Crystal, System, Method, Ge-O distance (bond to the leaving group) [Å]
IM2 in aqueous acid hydrolysis (H₃O⁺) of the Ge–O bond of the GeO₂ model cluster Ge(OGeH₃)₂(OH)–OGeH₃, "3 further explicit waters, etchant at 1 mol/L, associative path; at this point: adduct", B3LYP-D4/C-PCM, 1.756